DFT results

We ran r2SCAN, initial state alone on rucklidgeite (Bi2PbTe4) (element: Te) and found that its average Te 3d5/2 binding energy in the initial-state approximation is 571.68 eV and its site-to-site spread (max − min) of Te 3d5/2 binding energies in the initial-state approximation is 0.27 eV.